First-principles data

B3LYP-D4/C-PCM with no outer waters run on aqueous [Cr(OH)(H2O)5]²⁺, octahedral, quartet finished: bond length from Cr to hydroxide = 1.850 Å, shortest bond length from Cr to water = 2.021 Å, longest bond length from Cr to water = 2.077 Å